Simulation summary

At the DFT-PBEsol level, TaW$_{4}$ (No. 87) shows a bulk elastic modulus of 299 GPa.

According to PET-OMat-S (machine-learned potential), TaCoNiTi (No. 216) has a bulk elastic modulus of 176 GPa.

At the MACE-MPA-0 (machine-learned potential) level, Mg$_{2}$HgS$_{2}$Te (No. 44) shows a bulk elastic modulus of 42 GPa.

According to hybrid DFT (HSE06), Rb$_{4}$ZrTiSb$_{4}$ (No. 23) has a bulk elastic modulus of 17 GPa.

According to PET-OMat-S (machine-learned potential), CrWRh$_{10}$ (No. 8) has a bulk elastic modulus of 250 GPa.

According to DFT (r2SCAN), Ti$_{3}$Ru$_{5}$ (No. 123) has a bulk elastic modulus of 241 GPa.

According to hybrid DFT (HSE06), HfCr$_{4}$In$_{3}$ (No. 123) (remark: doubtful: it relaxed to a cell whose proportions differ from the given one's by over 8%) has a bulk elastic modulus of 73 GPa.

According to MACE-MPA-0 (machine-learned potential), V$_{4}$W$_{3}$ (No. 166) has a bulk elastic modulus of 271 GPa.

At the DFT (r2SCAN) level, Ta$_{3}$MoN$_{2}$ (No. 156) shows a bulk elastic modulus of 291 GPa.

At the PET-MAD-S 1.6 (machine-learned potential) level, Y$_{3}$Te$_{2}$S$_{2}$ (No. 12) shows a bulk elastic modulus of 45 GPa.

At the DFT (LDA) level, PbTaNO$_{2}$ (No. 123) shows a bulk elastic modulus of 228 GPa.

According to rVV10, FeOI (No. 13) has a bulk elastic modulus of 42 GPa.

At the PET-OMAD-S (machine-learned potential) level, NbZr$_{5}$N$_{5}$ (No. 12) shows a bulk elastic modulus of 213 GPa.

At the PET-OMat-S (machine-learned potential) level, Mn$_{7}$Ge (No. 225) shows a bulk elastic modulus of 62 GPa.

According to r2SCAN+D3(BJ), SbSeBr (No. 186) has a bulk elastic modulus of 24 GPa.

At the PET-OMAD-S (machine-learned potential) level, Sc6GaSi (P-6m2) shows a bulk elastic modulus of 68 GPa.